the gas-phase reaction CuEt → CuH + C2H4 was studied in ωB97M-V//PBE0-D3(BJ) (remark: not checked against measurements), where its one-step enthalpy of the transition state relative to the reactants at 298 K equals 169.2 kJ mol⁻¹, its single-step Gibbs free energy barrier at 298 K and 1 bar equals 172 kJ mol⁻¹, its single-step Gibbs free energy barrier at 500 K and 1 bar equals 175 kJ mol⁻¹ and its single-step Gibbs free energy barrier at 700 K and 1 bar equals 177 kJ mol⁻¹. Within ωB97M(2)//PBE0-D3(BJ), the gas-phase reaction Pd(hfac)2 + HF → PdF(hfac) + Hhfac (hfac: hexafluoroacetylacetonato) (remark: not checked against measurements; the saddle lies below the separated products; the barrier from the reactants' complex may be much higher) is found to have a HTS − ΣH(separated reactants) at 298 K, one step of 73.9 kJ mol⁻¹. the gas-phase reaction Zr(MeCp)2Me(OMe) + NH3 → Zr(MeCp)Me(NH2)(OMe) + MeCpH was studied in r²SCAN-D4//PBE0-D3(BJ) (remark: not checked against measurements; the barrier from the reactants' complex may be much higher), where its HTS − ΣH(separated reactants) at 298 K, one step equals 119.8 kJ mol⁻¹. the gas-phase reaction Hf(NMe2)3(OEt) → HfH(NMe2)3 + MeCHO was studied in CCSD(T)//PBE0-D3(BJ) (remark: not checked against measurements; the saddle lies below the separated products; a lower saddle may have been missed), where its one-step enthalpy of the transition state relative to the reactants at 298 K equals 213.5 kJ mol⁻¹. Within r²SCAN-D4//PBE0-D3(BJ), the gas-phase reaction SiH2Me2 + H2O → SiH2Me(OH) + CH4 (remark: not checked against measurements; the barrier from the reactants' complex may be much higher) is found to have a HTS − ΣH(separated reactants) at 298 K, one step of 169.4 kJ mol⁻¹. Within rev-vdW-DF2//PBE0-D3(BJ), the gas-phase reaction SiH3N(C(CH3)(NCH(CH3)2))(CH(CH3)2) → SiHN(C(CH3)(NCH(CH3)2))(CH(CH3)2) + H2 (remark: the same calculation in ωB97M-V missed its lab check on main-group barriers) is found to have an Eyring activation enthalpy at 298 K (single step) of 196.4 kJ mol⁻¹. the Mo(N(CH3)2)3(SiH3) + HN(CH3)2 product channel of the gas-phase Mo(N(CH3)2)4 + SiH4 reaction was studied in PBE0-D3(BJ)//ωB97X-D3(BJ) (remark: not checked against measurements), where its activation enthalpy at 298 K relative to the separated reactants on the triplet surface equals 119.9 kJ mol⁻¹. Within CCSD(T)//PBE0-D3(BJ), the gas-phase reaction CH3CH2NHCH3 → CH3NH2 + C2H4 (remark: the same calculation in ωB97M-V missed its lab check on main-group barriers) is found to have an Eyring activation enthalpy at 298 K (single step) of 275.8 kJ mol⁻¹. Within r²SCAN+rVV10//PBE0-D3(BJ), the gas-phase reaction SiH3N(C(CH3)(NCH3))(CH3) → SiHN(C(CH3)(NCH3))(CH3) + H2 (remark: the same calculation in ωB97M-V missed its lab check on main-group barriers) is found to have an Eyring activation enthalpy at 298 K (single step) of 212.2 kJ mol⁻¹. Within CCSD(T)//ωB97X-D3(BJ), the abstraction reaction SnCl4 + H → SnCl3 + HCl in the gas phase (remark: the same calculation in ωB97M-V missed its lab check on activation energies; its basis overbinds saddles with such heavy atoms, so the barrier is probably too low) is found to have an enthalpic barrier at 298 K from infinitely separated reactants along the doublet reaction path of 33.6 kJ mol⁻¹. Within CCSD(T)//PBE0-D3(BJ), the gas-phase reaction Si(vinyl)Cl3 → SiHCl3 + C2H2 (remark: not checked against measurements) is found to have a one-step enthalpy of the transition state relative to the reactants at 298 K of 384.3 kJ mol⁻¹. Within r²SCAN-D4//PBE0-D3(BJ), the gas-phase reaction SiCl3(NiPr2) → SiCl3(NHiPr) + propene (remark: not checked against measurements) is found to have a one-step enthalpy of the transition state relative to the reactants at 298 K of 250.3 kJ mol⁻¹. Within r²SCAN-D4//PBE0-D3(BJ), the gas-phase reaction AlH2(EtCp) → AlH + EtCpH (EtCpH: 1-ethylcyclopentadiene) (remark: the same calculation in ωB97M-V missed its lab check on main-group barriers; the saddle lies below the separated products; a bond opens before this saddle, over an unknown barrier) is found to have an Eyring activation enthalpy at 298 K (single step) of 194.3 kJ mol⁻¹. the gas-phase reaction HCl + Si(OH)(OSiH3)3 → H2O + SiCl(OSiH3)3 (second reactant: a molecular model of a lone silanol; surface modeled: silica) was studied in PBE0-D3(BJ)//ωB97X-D3(BJ) (remark: not checked against measurements), where its activation enthalpy at 298 K relative to the separated reactants on the singlet surface equals 73.0 kJ mol⁻¹. the gas-phase reaction Sb(OiPr)3 + NH3 → Sb(NH2)(OiPr)2 + iPrOH was studied in ωB97M(2)//PBE0-D3(BJ) (remark: not checked against measurements; the barrier from the reactants' complex may be much higher), where its HTS − ΣH(separated reactants) at 298 K, one step equals 61.9 kJ mol⁻¹. the gas-phase reaction BiH2(OEt) → BiH3 + MeCHO was studied in ωB97M-V//PBE0-D3(BJ) (remark: not checked against measurements), where its one-step enthalpy of the transition state relative to the reactants at 298 K equals 201.3 kJ mol⁻¹, its single-step Gibbs free energy barrier at 298 K and 1 bar equals 201 kJ mol⁻¹, its single-step Gibbs free energy barrier at 500 K and 1 bar equals 201 kJ mol⁻¹ and its single-step Gibbs free energy barrier at 700 K and 1 bar equals 200 kJ mol⁻¹. Within r²SCAN-D4//ωB97X-D3(BJ), the gas-phase conversion of HfF4 to HfClF3 via protonolysis by HCl with release of HF (remark: the same calculation in ωB97M-V missed its lab check on activation energies; the saddle lies below the separated products) is found to have an activation enthalpy at 298 K relative to the separated reactants on the singlet surface of -4.0 kJ mol⁻¹. the gas-phase reaction cyclo[C(CH2CH3)(SiH3)CHCHCHCH] → cyclo[C(CHCH3)CHCHCHCH] + SiH4 was studied in RPBE//PBE0-D3(BJ) (remark: the same calculation in ωB97M-V missed its lab check on main-group barriers), where its Eyring activation enthalpy at 298 K (single step) equals 253.8 kJ mol⁻¹. Within ωB97M(2)//PBE0-D3(BJ), the gas-phase reaction AlHMe2 + H2O → AlHMe(OH) + CH4 (remark: not checked against measurements; the reactants first form a complex; the barrier from the reactants' complex may be much higher) is found to have a HTS − ΣH(separated reactants) at 298 K, one step of -8.1 kJ mol⁻¹. the gas-phase oxidative addition WCp2 + CH3OH → WH(CH3O)Cp2 was studied in r²SCAN-D4//ωB97X-D3(BJ) (remark: the same calculation in ωB97M-V missed its lab check on activation energies; strong spin-orbit coupling is left out), where its activation enthalpy at 298 K relative to the separated reactants on the triplet surface equals 77.7 kJ mol⁻¹. Within ωB97M-V//PBE0-D3(BJ), the gas-phase reaction SiBr2(CH3)2 → SiBr(CH2)(CH3) + HBr (remark: this method missed its lab check on main-group barriers; the saddle lies below the separated products) is found to have an Eyring activation enthalpy at 298 K (single step) of 316.4 kJ mol⁻¹. Within ωB97M-V//PBE0-D3(BJ) in PySCF, the gas-phase reaction TaBr5 + H2 → TaHBr4 + HBr (remark: not checked against measurements) is found to have a HTS − ΣH(separated reactants) at 298 K, one step of 105.1 kJ mol⁻¹. the gas-phase reaction MoCpMe(CO)3 + H2 → MoHMe(CO)3 + CpH was studied in ωB97M(2)//PBE0-D3(BJ) (remark: not checked against measurements; the saddle lies below the separated products; oxidative addition wasn't searched), where its HTS − ΣH(separated reactants) at 298 K, one step equals 260.1 kJ mol⁻¹. Within r²SCAN-D4//ωB97X-D3(BJ), the gas-phase addition of N2H4 to VOCl3 to form V(NH2NH)(OH)Cl3 (remark: not checked against measurements) is found to have an activation enthalpy at 298 K relative to the separated reactants on the singlet surface of 60.2 kJ mol⁻¹.